{"formula": "clean Ge(001)-(2×1)", "case": "neutral N atom on Ge's site, 1.28 nm² cell", "xc": "RPBE//r2SCAN+rVV10", "remark": "r2SCAN+rVV10 missed its lab check; includes a rearrangement of the surface", "E_seg, 9th → 3rd layer, between dimer rows (negative if favorable) [eV]": 0.11}